## h-boron nitride (space group P6₃/mmc), beryllium-on-boron substitution paired with a carbon-on-nitrogen substitution, at the measured lattice, charge 0, spin 1, about C2v symmetry, nucleus: B with 3 N at 1.42 to 1.47 Å, 4.02 Å from the atom with the most spin, mean of 2 alike
r2SCAN on HSE06 geometries results
remark: the ground state is unsure; in a test radical the isotropic part was over 25% off the all-electron value
isotropic ¹¹B hyperfine coupling a: 3.82 MHz
axial ¹¹B hyperfine coupling b (A∥ = a + 2b): 1.02 MHz